First-principles data

anatase (titania), complex formed by substitutional Al on the Ti site and an O monovacancy, in its lowest form at each charge | r²SCAN (remark: not checked against measurements) | Ω_rel for q = +2 with EF at the valence-band maximum: 5.3 Å^3 | Ω_rel for q = +2 with EF at the conduction-band minimum: 4.2 Å^3
bare monoclinic HfO2(-111), Cl atom (bonded to Hf of the surface) of the adsorbed product of the step HfCl3* → HfCl2* + Cl* (earlier: HfCl4 dissociates at its bond to Cl), coverage 0.76 per nm² | r2SCAN ΔSCF on r2SCAN+rVV10 geometries (remark: its lab check passed, but had no case like this; the product may have lower forms) | Cl 2p3/2 XPS peak position on a binding-energy scale zeroed at the adsorbate-free surface's vacuum level and calibrated with one measured line: 202.73 eV
quartz (silicon dioxide) (No. 154), substitutional Zr on the Si site, charge -1, spin 1/2, about C2 symmetry, nucleus: O with 2 Si at 1.60 to 1.63 Å, 3.56 Å from the atom with the most spin, mean of 2 alike | HSE (remark: a lower, rearranged state exists) | local p-channel spin population (PAW-sphere projection): 0.003 electrons
elementary step Ni(CO)2* → Ni(CO)* + CO* on NiSi(111) with mixed Ni/Si termination | r2SCAN+rVV10//rev-vdW-DF2 (remark: this method puts whole depositions too far uphill) | ΔEr (each adsorbed species calculated separately): -0.36 eV
gaseous Ni(CO)3(PMe3)⁻, doublet, anion of: tricarbonyl(trimethylphosphine)nickel | ωB97X-D3(BJ) (remark: the ion is at best metastable) | ZPVE: 3.720 eV
pristine TiN(100), reaction MoCl5 → MoCl4* + Cl* at a full inhibitor layer of CF3COOH (bound by CF3COOH → C2O2F3* + ½ H2; 5.6 per nm²), less one molecule per cell,, 1.78 nm² cell, gas at 10 Pa | transition-state theory on rev-vdW-DF2//r2SCAN+rVV10 (remark: not checked against measurements; the product can fall back, so it assumes a further step that takes 1 s; with estimated vibrations) | log10 of the net rate per site in s⁻¹ at 250 °C, ignoring competing reactions: -7.8 | log10 of the net rate per site in s⁻¹ at 400 °C, ignoring competing reactions: -9.4 | log10 of the net rate per site in s⁻¹ at 550 °C, ignoring competing reactions: -10.4
a-InGaZnO4 (low density, 5.53 g/cc), O atom (bonded to 1 In, 1 Ga and 1 Zn; 3.05 Å from the defect) at interstitial H (charge -1; as H on metal; nearest metals In at 1.9 Å, In at 2.3 Å, Ga at 3.2 Å, In at 3.2 Å and In at 3.3 Å) | r²SCAN (remark: such values missed their lab check; a learned potential made the glass; usually not the lowest form at this charge) | ¹⁷O quadrupolar coupling constant C_Q: 5.18 MHz | EFG asymmetry parameter η: 0.41
rutile GeO2 (P42/mnm), interstitial H, charge +1, Cs symmetry | RPBE at r2SCAN's lattice | d(H–O) at the defect: 1.000 Å | H···A distance (A = nearest acceptor faced by the defect H, here O): 1.853 Å
vacant O site at the 180° domain wall lying in the (010) plane of the polar o-phase (Pca2₁) of Hf0.5Zr0.5O2, with the tetragonal pattern reversed and the polar layers in register, which is locally Pbca, cations ordered in planes that alternate along c, at +1% biaxial strain across the polar axis, charge 0, defect at (0.25, 0.75, 0.25) of the non-polar parent's cell, 3-fold O site, one defect per 53 Å² of wall, wall moving with oxygen crossing the cation plane | r2SCAN on r2SCAN+rVV10 geometries (remark: not checked against measurements) | barrier to the wall stepping through the defect in the more favorable direction: 0.768 eV | energy barrier for the domain wall to step through the defect in the harder direction: 0.823 eV | overall activation energy for the domain wall to cross the defect, easier direction: 0.857 eV | overall DW propagation barrier across the defect site (harder direction): 0.868 eV | intrinsic domain-wall motion barrier (no defect) for the same wall area: 0.820 eV
beta-silicon nitride, complex formed by substitutional O on the N site and a N monovacancy, charge -1, spin 1/2, on the N site with 3 Si at a mean 1.73 Å and the N site with 3 Si at a mean 1.74 Å, about Cs symmetry, nucleus: Si with 3 N at 1.73 to 1.78 Å and 1 Si at 2.33 Å, 2.33 Å from the atom with the most spin, mean of 2 alike | PBEsol on HSE06 geometries (remark: the isotropic part lacks core polarization) | isotropic ²⁹Si hyperfine parameter A_iso: 23.1 MHz | b(²⁹Si) (A∥ = a + 2b): -2.56 MHz
gaseous MnI(CO)4, name: tetracarbonyliodomanganese | ωB97M-V//ωB97X-D3(BJ) (remark: not checked against measurements) | AEA: 2.30 eV
gallium(III) nitride (GaN), complex formed by substitutional Ge on the Ga site and substitutional O on the N site, charge 0, atom: O with 3 Ga at 1.88 to 1.89 Å, part of the defect | r²SCAN | ground-state partial charge on oxygen from Bader analysis: -1.32 e
the reaction Ru(acac)2(CO)2(g) + 2 O3(g) → Ru(s) + 12 CO(g) + 7 H2(g), acac: acetylacetonate | ωB97M(2) with measured sublimation enthalpies (remark: the same calculation in ωB97M-V missed its lab check) | 298 K reaction enthalpy: -5.38 eV
adsorbed Mo(NH2)Br on β-phase Mo2N(001) with a mixed Mo–N termination | RPBE//rev-vdW-DF2 (remark: the same calculation in rev-vdW-DF2 missed its lab check; the program warned about an electronic state) | ΔE_form (ref. Mo(s), HBr(g), NH3(g), H2(g)): -1.22 eV
CH3N(a) → CH3(a) + N(a) on the Al-terminated (110) face of Al3Ta | rev-vdW-DF2 | breaking C-N bond distance at the TS: 2.12 Å | magnitude of the imaginary vibrational wavenumber at the saddle point, slab kept rigid: 522 1/cm | transition-state net Bader charge of the adsorbate: -1.96 e | ΔZPE‡ (forward): -0.13 eV
dangling bond on an N atom bonded to two Si, near the Si3N4–Si(001) interface, 1.6 Å into the amorphous Si3N4 from interface 1, total charge 0, reaction: N-H + H′2 → N-H′ + HH′ | HISS (remark: one path at one site in one model; an end point may not be fully relaxed; more than one step, with one saddle converged; not checked against measurements) | energy of the transition state with respect to a lone neutral passivated site and a free H2 molecule: 3.07 eV
gaseous SiBr2I2, name: dibromodiiodosilane | CCSD(T)//ωB97X-D3(BJ) (remark: not checked against measurements) | IE_ad (rearranged cation structure): 9.36 eV | vertical electron affinity EA_v: 0.44 eV | AEA: 1.58 eV | E(neutral) − E(anion) at the anion's equilibrium geometry: 2.63 eV
aqueous SiH2(OH)-SnH3 + OH⁻ reaction (Si–Sn cleavage, SiGeSn cluster model), 3 further explicit waters, etchant at 1 mol/L, associative path | B3LYP-D4/C-PCM (remark: this method missed its lab check) | Gibbs free energy at 25 °C of the upper point relative to the lower point (points taken from the ωB97M-V barrier): 65.9 kJ mol⁻¹
α-Al2O3 (R-3c), N on O's site next to interstitial H, charge +1, spin 1/2, about C1 symmetry, nucleus: Al with 5 O at 1.82 to 2.01 Å and 1 N at 2.18 Å, 2.18 Å from the atom with the most spin | HSE (remark: the isotropic part lacks core polarization) | isotropic hyperfine parameter a for ²⁷Al: -16.8 MHz | axial hyperfine coupling constant b of ²⁷Al with A∥ = a + 2b: 2.07 MHz
Ni solute at the Σ19(116)[1-10] symmetric tilt GB in bcc Mo, substituting for Mo, 3.27 solute atoms per nm² | r²SCAN | minimum Ni-Mo distance: 2.49 Å | Q_Bader of solute Ni: -0.74 e | GB expansion along the plane normal, referenced to the clean GB: -0.33 Å
FSG (SiOF) with 7 at.% F (modeled as Si36F8O68), one H2 molecule, at one cell's lowest site, centred 3.13 Å from the nearest atom of the undisturbed glass, closest contact H to O 2.97 Å | r2SCAN on r2SCAN+rVV10 geometries (remark: not checked against measurements; the glass is a bond-switching model) | solution energy (relative to the free gas, negative if bound): -0.04 eV
gas-phase reaction MoO2Cl2(NHMe2) → MoO2Cl2 + HNMe2 | PBE0-D3(BJ) | d_reactant(Mo-N), leaving ligand: 2.310 Å | Σ(Wiberg-Mayer bond orders) to the leaving ligand: 0.34 | relaxed force constant of the bond that breaks: 98 N/m | Bader fragment charge of the leaving ligand before dissociation: 0.19 e | De (frozen fragment geometries): 162 kJ mol⁻¹
HZO (HfZrO4) (No. 7), substitutional Cu on the Hf site, polar orthorhombic phase, Hf and Zr in alternate (001) planes, charge -1, spin 1, about C1 symmetry, nucleus: Zr with 7 O at 2.04 to 2.28 Å, 3.5 Å from the atom with the most spin | DD-PBE0 on HSE06 geometries (remark: hardly checked against measurements for such a metal; the isotropic part lacks core polarization) | anisotropic component (A∥ − A_iso)/2 of the ⁹¹Zr hyperfine tensor: -1.47 MHz
silicon (Si), interstitial H atom, charge 0, spin 1/2, about D3d symmetry | PBEsol on HSE06 geometries (remark: this charge is never the stable one; probably depends on the cell's size) | summed spin population Σρ(H): 0.05 electrons | summed spin population Σρ(Si): 0.95 electrons